Lu4AlNbO10 [No. 9], neutral missing O atom (V_{O}) (site 5 of 10), pure-element reservoirs, 32-atom supercell | BLYP (remark: doubtful: it includes the strain energy of another functional's geometry) | E_f: 6.2 eV
Li2MnV3O8 [No. 146], neutral missing Li atom (Va_{Li}) (6-fold site), pure-element reservoirs, 28-atom supercell | DFT (PBE) | E_f: 3.2 eV